IrO2 (space group P42/mnm), S migration by the interstitial mechanism, at rest S takes a site of O and pushes that atom out, at the highest saddle for diffusion in three dimensions, S next to 1 O, host O displaced off the lattice sites by r²SCAN → shortest S-O distance 1.46 Å, distance of S from the nearest ideal O site (a vacated one) 0.54 Å